Crystal	Symmetry	System	Method	net spin moment change of the simulation cell after inserting one lithium atom [Bohr magnetons]
NiPt3Si4	P2_1/m, monoclinic	lithium in an interstitial position	r2SCAN	0.00
ordered Mg0.75Zn0.25Te	P-43m, cubic	lithium in an interstitial position	r2SCAN+rVV10	1